{"compound": "perovskite superlattice with BaTiO3 and BaZrO3 layered parallel to the (001) plane", "system": "period of 3 + 1 cation planes, relaxed to zero stress", "method": "r²SCAN+rVV10", "remark": "not checked against measurements", "energy relative to 0.75 perovskite BaTiO3 + 0.25 perovskite BaZrO3 [meV per formula unit]": 32.3}